Simulation summary

At the HSE06 + transition-state theory with a kT/h prefactor level, an N dangling bond (backed by two Si) near the interface of Si3N4 on Si(001) (0.1 Å into the amorphous Si3N4 from interface 1, total charge 0, reaction: N• + H2 → N-H + H) (remark: one path at one site in one model; the released atom ends up bonded, not free; a carrier stays in the bands, so the reacting atoms have another charge; not checked against measurements) shows an order of magnitude, log10(k/s⁻¹), of the forward rate with zero-point vibrational energy correction at 125 °C of 6.0, an order of magnitude, log10(k/s⁻¹), of the forward rate with zero-point vibrational energy correction at 400 °C of 9.1, a base-10 logarithm of the reverse rate constant (s⁻¹) including zero-point energy at 125 °C of -2.0 and a base-10 logarithm of the reverse rate constant (s⁻¹) including zero-point energy at 400 °C of 4.3.

At the HISS + transition-state theory with a kT/h prefactor level, a regular In-O bond near the interface of amorphous Al2O3 on amorphous InGaZn4O7 (2.0 Å into the amorphous InGaZn4O7 from interface 2, total charge 0, reaction: In-O + H2 → In-H + H-O) (remark: one path at one site in one model; not checked against measurements) shows an order of magnitude, log10(k/s⁻¹), of the forward rate with zero-point vibrational energy correction at 125 °C of 5.1, an order of magnitude, log10(k/s⁻¹), of the forward rate with zero-point vibrational energy correction at 400 °C of 8.5, a base-10 logarithm of the reverse rate constant (s⁻¹) including zero-point energy at 125 °C of 4.9 and a base-10 logarithm of the reverse rate constant (s⁻¹) including zero-point energy at 400 °C of 8.4.